First-principles data

orthorhombic Hf6MnRu5 in Immm, #71 / r2SCAN meta-GGA / total magnetic moment per atom: 0.0 μ_B/atom
monoclinic KCoVCl6 in C2, #5 / r²SCAN+U+rVV10 / total magnetic moment per atom: 0.1 μ_B/atom